Calculated properties

DFT-r2SCAN run on Nb₃Sn₂V₃ in Pmm2, No. 25 finished: average QTAIM atomic volume of Nb = 17.2 Å³, average QTAIM atomic volume of V = 13.5 Å³, average QTAIM atomic volume of Sn = 22.5 Å³